According to hybrid DFT (HSE06), pyrochlore cadmium pyrotantalate has an E_form of -2.36 eV atom⁻¹.
At the DFT (r2SCAN) level, SnAu2SrSe4(010) surface (I222) (d_slab = 15.8 Å) shows an EA of 4.15 eV.
At the PBEsol+D3(BJ) level, As(S) in Cs2SeS2 (Cmc2_1) (substitution level 1/12) shows a total magnetic moment per cell of 1 Bohr magnetons and a largest local magnetic moment (spin contribution) of 0.595 Bohr magnetons.
At the hybrid DFT (HSE06) level, InTl4Br5(100) surface (I4/m) (d_slab = 5.2 Å) shows a computed Eg of 3.28 eV.
According to hybrid DFT (HSE06), Pd2La2Ge (P4/mbm) (remark: doubtful: it includes the strain energy of another functional's geometry) has an E_form of -0.94 eV atom⁻¹.
According to HSE06+D3(BJ), an atomically thin sheet of TaHfS3Se (Pm) (number of layers: 3) has a computed Eg of 0.00 eV.
According to DFT (PBEsol), the (11-20) surface of Cd2ZnSe3 (P3m1) (4.2 Å film) has an ionisation energy of 5.77 eV.
At the TASK level, Si(N) (site 1 of 7) in Al8N7P (Cm) (substitution level 1/14) shows a total magnetic moment per cell of 1 Bohr magnetons and a largest local magnetic moment (spin contribution) of 0.198 Bohr magnetons.
At the DFT (r2SCAN) level, AgAu4Pt(010) surface (Cmc2_1) (d_slab = 7.4 Å) shows an average distance from each atom to its closest neighbor of 2.805 angstrom and a minimum interatomic distance of 2.765 angstrom.
According to SOGGA, CoLiNa2H6(110) surface (Fm-3m) (d_slab = 9.9 Å) has a computed Eg of 1.55 eV.
At the HSEsol level, VNb4TaN6 (R3) shows a density of states within about 0.4 eV of the Fermi energy of 0.145 states/eV per atom.
At the hybrid DFT (HSE06) level, Si(C) in Mo5Ge3C (P6_3/mcm) (substitution level 1/4) shows a density of states within about 0.4 eV of the Fermi energy of 0.571 states/eV per atom.